DFT results

formula	symmetry	system	method	mean NN distance [angstrom]	separation of the film's two opposite outermost atomic planes [angstrom]	smallest interatomic separation [angstrom]
Mg3P2	P-3m1	(11-20) surface, 10.3 Å film	PBEsol	2.553	8.478	2.500